DFT results

* Ru(0001) fully covered with fcc-site H, C atom (bonded to 3 H and C; one of 2 alike) of intact adsorbed SiH3(NEt2), 0.99 nm⁻² coverage: r2SCAN on r2SCAN+rVV10 geometries ground-state q_Bader(C) 0.04 e, range (max − min) of C 1s shifts over like atoms in the initial-state approximation 0.15 eV
* uncovered, distorted (100) face of TaN in its cubic phase, C atom (bonded to 3 H and C) of intact adsorbed EtCOOH, 0.65 nm⁻² coverage: r2SCAN on r2SCAN+rVV10 geometries (remark: the thin slab distorts; the surface is metastable, as it has a lower form; at best metastable, as a reacted form is lower) ground-state q_Bader(C) 0.01 e, C Bader charge (core-hole state, incl. hole charge) -1.14 e, core-hole-induced increase in the adsorbate's Bader electron count (overestimates CT) 0.46
* bare Cu(100), C atom (bonded to 3 H and C; one of 2 alike) of intact adsorbed Ru(EtCp)2, coverage 0.99 per nm²: r2SCAN on r2SCAN+rVV10 geometries (remark: partly dissociated, with a bond stretched by over 18%) ground-state q_Bader(C) 0.03 e, C Bader charge (core-hole state, incl. hole charge) -1.09 e, core-hole-induced increase in the adsorbate's Bader electron count (overestimates CT) 0.63, range (max − min) of C 1s shifts over like atoms in the initial-state approximation 0.12 eV
* carborundum (space group P63mc, hexagonal), wurtzite phase: r2SCAN q_Bader(C), 4-fold Si-coordinated site -2.77 e, q_Bader(Si), 4-fold C-coordinated site 2.77 e
* dimerized Si(100) (2×1) with a monolayer of F, one on each dimer atom, C atom (bonded to 3 H and Al; C-Al 1.97 Å; one of 2 alike) of intact adsorbed AlMe3, 0.85 nm⁻² coverage: r2SCAN on r2SCAN+rVV10 geometries (remark: at best metastable, as a reacted form is lower) ground-state q_Bader(C) -0.73 e, C Bader charge (core-hole state, incl. hole charge) -1.35 e, core-hole-induced increase in the adsorbate's Bader electron count (overestimates CT) 0.11, range (max − min) of C 1s shifts over like atoms in the initial-state approximation 0.06 eV
* bare GaN(10-10), C atom (bonded to O and Co, and to N of the surface) of intact adsorbed CoCp(CO)2, coverage 1.01 per nm²: r2SCAN on r2SCAN+rVV10 geometries (remark: less sure, as electrons probably drifted into a level that the hole pulls down) C Bader charge (core-hole state, incl. hole charge) 0.20 e, core-hole-induced increase in the adsorbate's Bader electron count (overestimates CT) 0.92
* alpha-aluminum(III) oxide, C-Hf pair (C_O–Hf_Al), charge -1, atom: C with 3 Al at 1.85 to 1.94 Å and 1 Hf at 1.97 Å, part of the defect: r2SCAN C Bader charge q (ground state) -2.46 e
* SiO2(101) (α-cristobalite, single SiOH: 4.9 nm⁻²), C atom (in C2H5Cl3W; bonded to 3 H and C) of the adsorbed product of the step O-WCl4* + BEt3 → O-WEtCl3* + BEt2Cl (earlier: WCl5 binds at O-H and loses Cl as HCl), 0.61 nm⁻² coverage: r2SCAN on r2SCAN+rVV10 geometries (remark: the product may have lower forms) ground-state q_Bader(C) 0.08 e, C Bader charge (core-hole state, incl. hole charge) -1.06 e, core-hole-induced increase in the adsorbate's Bader electron count (overestimates CT) 0.09